Calculated properties

## BrF3 (Cmc21)
r2SCAN+rVV10 results
electron effective mass m*: 2.30 mₑ

## MgAlF5 (P2_12_12_1, orthorhombic)
r²SCAN results
electron effective mass m*: 0.54 mₑ

## KAsS3 (P2_1, monoclinic)
r2SCAN+rVV10 results
electron effective mass m*: 0.69 mₑ

## α-La2WO6
r²SCAN results
electron effective mass m*: 1.80 mₑ

## KCo(CO3)(PO4) (P-1, triclinic)
r2SCAN+U results
electron effective mass m*: 1.50 mₑ

## Rb2Cd(CO3)2 (R-3m, rhombohedral)
r²SCAN results
electron effective mass m*: 0.63 mₑ

## Cu2O(PO4) (Pnnm, orthorhombic)
r²SCAN results
electron effective mass m*: 4.30 mₑ

## Rb2PbCeS4 (P2/m, monoclinic)
r2SCAN+rVV10 results
electron effective mass m*: 19.00 mₑ

## Na2SeO4 (sodium selenate) (Fddd, orthorhombic)
r²SCAN results
electron effective mass m*: 0.54 mₑ

## Na2S2O3 (P21/c)
r²SCAN results
electron effective mass m*: 3.00 mₑ

## Fr2NpO4 (I4/mmm)
r²SCAN results
electron effective mass m*: 2.30 mₑ

## Sr2HfO4 (I4_1/acd, tetragonal)
r²SCAN results
electron effective mass m*: 0.43 mₑ

## Ca2OsIO6 (C2/m, monoclinic)
r²SCAN results
electron effective mass m*: 1.50 mₑ

## Ho2O2S (P-3m1)
r²SCAN results
electron effective mass m*: 0.67 mₑ

## LaCrO4Cl (C2/m, monoclinic)
r²SCAN results
electron effective mass m*: 3.60 mₑ

## Ca3Be2TiSi2As6O20 (P-3c1, trigonal)
r²SCAN results
electron effective mass m*: 40.00 mₑ

## CaCuSbTe3 (P2_1/m, monoclinic)
r2SCAN+rVV10 results
electron effective mass m*: 0.37 mₑ

## BaAlUO5 (C2/c)
r2SCAN+U results
electron effective mass m*: 4.30 mₑ

## C18H26N2O14S2 (P-1, triclinic)
r2SCAN+rVV10 results
electron effective mass m*: 10.00 mₑ

## RaZn(CO3)F2 (P6_3/m, hexagonal)
r²SCAN results
electron effective mass m*: 0.50 mₑ

## PbGe(PO4)2 (C2/c, monoclinic)
r²SCAN results
electron effective mass m*: 0.58 mₑ

## C11H11F2NO3 (P21)
r2SCAN+rVV10 results
electron effective mass m*: 9.20 mₑ

## CdNpMoO6 (P4_2nm, tetragonal)
r²SCAN results
electron effective mass m*: 3.10 mₑ

## plumboselite (Pb3O2(SeO3))
r2SCAN+rVV10 results
electron effective mass m*: 1.00 mₑ

## CsLiZnS2 (I-4m2, tetragonal)
r²SCAN results
electron effective mass m*: 0.30 mₑ

## BaZnSn2F8 (P-1)
r2SCAN+rVV10 results
electron effective mass m*: 0.98 mₑ

## RbCdCrBr6 (P312, trigonal)
r2SCAN+U+rVV10 results
electron effective mass m*: 8.50 mₑ

## Ca5Co2N6 (C2/c)
r²SCAN results
electron effective mass m*: 5.20 mₑ

## Rb2As2P (Fmmm, orthorhombic)
r2SCAN+rVV10 results
electron effective mass m*: 0.65 mₑ

## NaTlZnCl4 (P2_1/m, monoclinic)
r2SCAN+rVV10 results
electron effective mass m*: 1.10 mₑ

## Na4DyPu3S8 (R-3m, rhombohedral)
r²SCAN results
electron effective mass m*: 8.30 mₑ

## BiCrGeO5 (P-1, triclinic)
r2SCAN+U results
electron effective mass m*: 0.75 mₑ